Simulation summary

1. Zr3TaTi4Si8 (Pmm2): revPBE enthalpy of formation -0.47 eV per atom
2. InGa2Sb3 (P3m1): PET-OMat-S (machine-learned potential) enthalpy of formation -0.11 eV per atom
3. Rb2CdHfSe4 (P-6m2): SCAN (remark: doubtful: it includes the strain energy of another functional's geometry) enthalpy of formation -0.90 eV per atom
4. PtCu3Al8 (C222): GGA-PBEsol enthalpy of formation -0.32 eV per atom
5. ZnAl (Fd-3m): r²SCAN enthalpy of formation 0.18 eV per atom
6. ScBiMn2O6 (R3): GGA-PBEsol enthalpy of formation -2.05 eV per atom
7. Nb2Ru3Co3 (P-4m2): PET-OMat-S (machine-learned potential) enthalpy of formation -0.12 eV per atom
8. wurtzite CdSe (P63mc): GGA-PBEsol enthalpy of formation -0.56 eV per atom; vs measured: formation enthalpy = -144.8 kJ/mol (hexagonal, 298 K)
9. GeBiSbS4 (I-4m2): GGA-PBEsol enthalpy of formation -0.24 eV per atom
10. CoPt2Cu (R3m): AM05 (remark: doubtful: it includes the strain energy of another functional's geometry) enthalpy of formation 0.02 eV per atom
11. CoAgAlSb (Pmn21): GGA-PBE enthalpy of formation 0.03 eV per atom
12. HgZnTe2 (P-4m2): PET-MAD-S 1.6+D3(BJ) (machine-learned potential) enthalpy of formation -0.37 eV per atom
13. Ge3S4Se2 (P-3m1): PET-OMat-S (machine-learned potential) (remark: doubtful: it includes the strain energy of another functional's geometry) enthalpy of formation -0.14 eV per atom
14. Mg4Se3Te (P3m1): SevenNet-0+D3(BJ) (machine-learned potential) enthalpy of formation -1.12 eV per atom
15. KAu2Br3 (Cmcm): PET-OMAD-S (machine-learned potential) enthalpy of formation -0.58 eV per atom
16. Ti2NbVSi4 (Pmm2): TPSS (remark: doubtful: it includes the strain energy of another functional's geometry) enthalpy of formation -0.46 eV per atom